## YBi2AlO6 (R3)
DD-RSH-CAM with spin-orbit coupling results
calculated DD-RSH-CAM Eg(min. direct) − Eg(fundamental): 0.00 eV

## chalcopyrite ZnGeSb₂ (I-42d), gap: own, wavelength: 589, thickness: 500
r²SCAN with independent particles and r²SCANh's gap, where absorption reaches 1 per μm results
photon energy at α = 1 × 10⁴ cm⁻¹: 0.72 eV